First-principles data

We ran DFT-PBEsol on Cl substituting for O in Ti3Cu3O [Fd-3m] (1 in 4) (remark: doubtful: two programs disagree under PBEsol) and found that its energy of substitution is 4.66 eV.